DFT results

[HSE06] CdO (space group I4/mcm), (100) surface, 7.6 Å film: calculated min. direct gap = 2.452 eV [experiment: bulk CdO (rock salt, Fm-3m): smallest direct gap = 2.3 eV]